1. 4H-silicon carbide, missing Si atom neighboring vanadium incorporated on the Si sublattice, at the h site of Si and the k site of Si, spin moment 2 μB in charge state -1 and 1 μB in charge state -2: DD-r2SCAN (remark: the spin is unsure; a lower electronic state was found; such values missed their lab check) reorganization energy in charge state -1, from the optimized geometry of charge state -2 0.38 eV, electron–phonon coupling strength (Huang–Rhys factor) in charge state -1, from the geometry of charge state -2 8.4, effective vibrational energy ħΩ of the charge -1 state along the -1/-2 configuration coordinate 38 meV, reorganization energy in charge state -2, from the optimized geometry of charge state -1 0.44 eV, electron–phonon coupling strength (Huang–Rhys factor) in charge state -2, from the geometry of charge state -1 8.3, effective vibrational energy ħΩ of the charge -2 state along the -1/-2 configuration coordinate 46 meV
2. V_O with SH added, near the amorphous SiO2/amorphous InGaZnO4 interface, 1.3 Å into the a-InGaZnO4 from interface 1: HSE (remark: one site in one model; the glass itself may hold the carrier; the passivant doesn't stay bonded at the defect; includes a wider rearrangement of the stack; an unsure charge correction; this method missed its lab check) +6/+5 CTL referenced to the VBM of amorphous InGaZnO4 0.47 eV, +5/+1 CTL referenced to the VBM of amorphous InGaZnO4 1.85 eV